Computed values

crystal	space group	functional	result
BaPtRhO6	P312	r2SCAN	average Bader volume per Ba atom 26.0 Å^3; average Bader volume per Pt atom 12.2 Å^3; average Bader volume per Rh atom 10.3 Å^3; average Bader volume per O atom 14.5 Å^3
C6H4N4O3Zn	P21/c	r2SCAN+rVV10	average Bader volume per Zn atom 10.2 Å^3; average Bader volume per C atom 9.4 Å^3; average Bader volume per O atom 15.1 Å^3; average Bader volume per N atom 12.7 Å^3; average Bader volume per H atom 5.3 Å^3